Calculated properties

K1 N9 Na2 [C2/m, monoclinic]
functional: PET-OMat-S (machine-learned potential)
polycrystalline transverse sound velocity: 2.215 km/s
Debye temperature (elastic): 287.7 K